Formula & Case & Method & Remark & Highest occupied level of the slab's upper half (relative to vacuum) [eV] & Lowest unoccupied level of the slab's upper half (relative to vacuum) [eV] \\
\hline
Ge(110) bearing one H per top Ge atom, following adsorption of 4.4 H per nm² & 1.36 nm² surface cell & HSE06//r²SCAN+rVV10 & a rebuilt layer, which a real surface needn't reach; r2SCAN+rVV10 missed its lab check on level shifts & -4.66 & -3.15 \\
initially bare MgO(100), after replacing 0.7 O per nm² by S & 1.41 nm² cell & r²SCAN+rVV10 & - & -5.48 & -1.24 \\
initially clean Si(111)-(2×2) adatom–rest-atom surface after adsorption of 7.8 F atoms per nm² & 1.53 nm² surface cell & HSE06//r²SCAN+rVV10 & a rebuilt layer, which a real surface needn't reach; r2SCAN+rVV10 missed its lab check on level shifts & -6.64 & -5.08 \\
Cl/diamond(100), coverage 7.9 Cl nm⁻², adsorbed on the clean 2×1 reconstruction with symmetric dimers & 1.01 nm² surface cell & HSE06//r²SCAN+rVV10 & r2SCAN+rVV10 missed its lab check on level shifts; r2SCAN+rVV10's magnetism here may be an artefact & -7.08 & -3.59 \\
m-ZrO$_{2}$(001) with 7.5 bridging OH nm⁻², after Br substitution of 5.6 OH nm⁻² & 1.07 nm² surface cell & r²SCAN+rVV10 & - & -7.21 & -4.30 \\